First-principles data

According to DFT (LDA), HfMo2V8W (space group P3m1, No. 156) has a density of states within about 0.4 eV of the Fermi level of 0.838 states/eV per atom.
According to DFT (r2SCAN), Cr4VN3 (space group P63/mmc) (remark: doubtful) has a density of states within about 0.4 eV of the Fermi level of 0.526 states/eV per atom, a spin polarisation near the Fermi level of 11.88 % and a largest spin moment on one atom of 2.843 μB.
According to DFT (r2SCAN), C4N4NbTa6W (space group Fmm2, No. 42) (+2% uniaxial strain along [010], other dimensions held) has a density of states within about 0.4 eV of the Fermi level of 0.432 states/eV per atom, an energy relative to the unstrained cell of 8.003 meV/atom and a uniaxial stress, positive in tension of 11.38 GPa.
According to hybrid DFT (HSE06), Fe9Se10 (space group P-1) has a density of states within about 0.4 eV of the Fermi level of 0.243 states/eV per atom, a spin polarisation near the Fermi level of 58.12 % and a largest spin moment on one atom of 3.565 μB.
At the v2-sregTM level, Al10CuIr (space group Pmmm, No. 47) shows a density of states within about 0.4 eV of the Fermi level of 0.333 states/eV per atom.
According to AM05, AuBa2CoN2 (space group Pmmm, No. 47) has a density of states within about 0.4 eV of the Fermi level of 0.657 states/eV per atom and a largest spin moment on one atom of 0.952 μB.
According to LDA+SOC, B6Ru12Y (space group R-3m, No. 166) has a density of states within about 0.4 eV of the Fermi level of 0.691 states/eV per atom.
At the DFT (r2SCAN) level, O4PdTc (space group P21/c, No. 14) (+1.5% biaxial strain in the (001) plane) shows a density of states within about 0.4 eV of the Fermi level of 0.512 states/eV per atom, an energy relative to the unstrained cell of 3.453 meV/atom and a mean in-plane stress, positive in tension of 3.613 GPa.
According to r2SCAN+rVV10, AuCuNi2Sn4 (space group P-31m, No. 162) has a density of states within about 0.4 eV of the Fermi level of 0.407 states/eV per atom and an energy relative to the P-3m1 order of 9.399 meV/atom.
At the DFT (r2SCAN) level, AuBa6Ni (space group P-31c, No. 163) (+2.25% shear strain between [1-100] and [0001]) shows a density of states within about 0.4 eV of the Fermi level of 0.912 states/eV per atom, an energy relative to the unstrained cell of 0.529 meV/atom and a shear stress of 0.148 GPa.
At the DFT (r2SCAN) level, CuIr4Ni3 (space group Amm2, No. 38) shows a density of states within about 0.4 eV of the Fermi level of 1.235 states/eV per atom and an energy relative to the Fmm2 order of -1.078 meV/atom.
According to r2SCAN+SOC, Ag6AlInMg8 (space group I4/mmm, No. 139) has a density of states within about 0.4 eV of the Fermi level of 0.281 states/eV per atom.
At the HISS level, CuPt4RhTi6 (space group Pmmm, No. 47) shows a density of states within about 0.4 eV of the Fermi level of 0.675 states/eV per atom.
According to r2SCAN-L, Ag4Se2Te (space group P1, No. 1) (+2% uniaxial strain along [100]) has a density of states within about 0.4 eV of the Fermi level of 0.125 states/eV per atom.
According to DFT (PBEsol), AgAsIn2S4 (space group Pmn21, No. 31) has a density of states within about 0.4 eV of the Fermi level of 0.255 states/eV per atom.
According to DFT (LDA), AgF12Sb2 (space group P-1, No. 2) (-0.8% biaxial strain in the (001) plane) (remark: doubtful: the average over energy may be far from the value at the Fermi level itself, and can even change the other way) has a density of states within about 0.4 eV of the Fermi level of 0.258 states/eV per atom.